Computed values

According to GLLB-SC, the yttrium molybdenum oxide Y2MoO6 (C2/c) has a theoretical difference between the direct and fundamental band gaps (GLLB-SC) of 0.00 eV.
According to GLLB-SC, the potassium beryllium arsenide K4BeAs2 (R-3m) has a theoretical difference between the direct and fundamental band gaps (GLLB-SC) of 0.02 eV.
According to GLLB-SC, GeSiTe3 (C2/m) has a theoretical difference between the direct and fundamental band gaps (GLLB-SC) of 0.00 eV.
According to GLLB-SC, monazite-type CrSrO4 has a theoretical difference between the direct and fundamental band gaps (GLLB-SC) of 0.02 eV.
At the GLLB-SC level, the copper zinc indium sulfide CuZn3InS5 (P1) shows a theoretical difference between the direct and fundamental band gaps (GLLB-SC) of 0.00 eV.
At the GLLB-SC level, B20 RuGe shows a theoretical difference between the direct and fundamental band gaps (GLLB-SC) of 0.14 eV.
At the GLLB-SC level, HfSi2O6 (C2/c) shows a theoretical difference between the direct and fundamental band gaps (GLLB-SC) of 0.00 eV.
At the GLLB-SC level, the barium nickel oxide BaNi4O8 (R-3m) shows a theoretical difference between the direct and fundamental band gaps (GLLB-SC) of 0.00 eV.
At the GLLB-SC level, AlZnAsS (R3m) shows a theoretical difference between the direct and fundamental band gaps (GLLB-SC) of 0.00 eV.
According to GLLB-SC, β-FeSi2 has a theoretical difference between the direct and fundamental band gaps (GLLB-SC) of 0.06 eV.
At the GLLB-SC level, CdGa4As4S (R3m) shows a theoretical difference between the direct and fundamental band gaps (GLLB-SC) of 0.00 eV.